Simulation summary

| Crystal | Symmetry | Case | Theory | Theoretical bandgap [eV] |
|---|---|---|---|---|
| YLaCN₂O₂ | P3m1 | P = 5 GPa | HSE06 hybrid DFT | 5.19 |
| LaAuZn2Ge | Imm2 | - | HSE06 hybrid DFT | 0.00 |
| Ga₂InNSb₂ | Cm | - | HSE03 | 0.00 |
| ZrSrO₂Se | P4mm | - | DD-r2SCANH | 3.92 |